Computed values

Crystal & System & Functional & Remark & Result \\
\hline
amorphous In-Ga-Zn-O (In:Ga:Zn = 3:2:1) & O atom (bonded to 4 In at 2.13 to 2.30 Å), non-defective cell, melt-quench realization 3 & HSE06 on r2SCAN geometries & such values missed their lab check; a learned potential made the glass & ¹⁷O C_Q -1.59 MHz \\
amorphous oxide of Ga and Zn in the atomic ratio 1:1 & O atom (bonded to 2 Ga and 1 Zn at 1.84 to 1.98 Å), non-defective cell, melt-quench realization 7 & r²SCAN & such values missed their lab check; a learned potential made the glass & ¹⁷O C_Q 4.84 MHz; asymmetry η$_Q$ of the quadrupole coupling tensor 0.83 \\